Simulation summary

Formula, Space group, Case, Method, Remark, Result
CaB₂TiO₆, No. 167, cell parameters taken from CaB₂HfO₆, MACE-MPA-0 (machine-learned potential), without LO-TO splitting, maximum zone-center phonon frequency (no LO-TO splitting) 1121 1/cm
Ni₂Ga₂Al, No. 164, (0001) in-plane biaxial strain of +1%, HSE12, without LO-TO splitting, maximum zone-center phonon frequency (no LO-TO splitting) 339 1/cm
TiAuZnSi, No. 47, -, r2SCAN, -, electronic density of states near the Fermi level (within about 0.2 eV) 0.374 states/eV per atom; mean Fermi speed 5.366 10⁵ m/s
Ag2CdGeSeTe3, Cm, -, HSE06, -, calculated Eg 0.6 eV
LiZnP, No. 216, -, mBJ, -, calculated smallest direct gap 2.733 eV
VPd₂, No. 71, -, PET-OMAD-S (machine-learned potential), -, min. optical phonon freq. at Γ (imag. as negative) 138.1 1/cm
Ti₂MoSi₂, No. 12, -, HSE06, -, electronic density of states near the Fermi level (within about 0.2 eV) 0.487 states/eV per atom
ScNb2Al, P4/mmm, -, LDA (VWN), doubtful, mean Fermi speed 2.599 10⁵ m/s
CaSr3S4, P4/mmm, +1.5% biaxial strain in the (100) plane, LDA, -, ΔE vs. the undeformed cell 4.165 meV per atom; mean in-plane stress (negative in compression) 1.727 GPa
WV, No. 221, -, HSEsol, -, volume 14 Å^3/atom
Cu₂HgPbSSe₃, No. 8, -, r2SCAN, -, average of the 4 shortest interatomic distances from the Pb site 2.702 Å
ZrPtSe2Te2, Cm, -, r2SCAN+D3(BJ), -, a-axis length 6.701 Å; unit-cell parameter b 3.872 Å; cell length c 11.88 Å; mass density 7.535 g cm⁻³; mean distance to the closest neighbouring atom 2.676 Å; average distance between Zr and its 6 nearest neighbours 2.796 Å